First-principles data

We ran r2SCAN meta-GGA on NaTa2N3 [P63/mmc] and found that its magnetic moment per atom is 0.0 μB/atom.
When calcium nickel oxide (Ca2Ni3O8) [R-3m] is calculated with r2SCAN+U+rVV10, the K0 is 149 GPa.
We ran r2SCAN+U on calcium vanadium oxide (CaV3O4) [Pmma] and found that its maximum local magnetic moment is 2.24 μ_B, its μ0M is 0.00 T and its ferromagnetic stabilization energy relative to the lowest competing magnetic order is -213 meV per magnetic atom.
We ran DD-RSH-CAM, as a correction to r2SCAN on the (001) surface plane of Li6O2Te [Pbam] (remark: from the mean of two faces 1.5 eV apart) and found that its ionisation energy of the most stable surface (DD-RSH-CAM) is 5.05 eV and its electron affinity χ calculated with DD-RSH-CAM is 1.29 eV.
We ran r2SCAN+rVV10 on cesium palladium antimonide (CsPd2Sb) [Pmmn] and found that its crystallographic density Dx is 6.74 g/cm^3, its E_compound − E_competing phases is 1 meV/atom, its crystal binding energy relative to isolated atoms is 3.58 eV/atom and its Fermi-level density of states is 0.49 per eV per atom.
We ran r2SCAN meta-GGA on Sr2SnO4 [P42/ncm] and found that its V/N is 15 Å³ per atom.
When Ag2Ge13O24 [P21/c] is calculated with HSE06 hybrid DFT, the calculated band gap is 0.0 eV.
When lithium silver fluoride (LiAg4F5) [I4] (no spin) is calculated with r2SCAN meta-GGA, the crystallographic density Dx is 6.93 g/cm^3 and the crystal binding energy relative to isolated atoms is 3.29 eV/atom.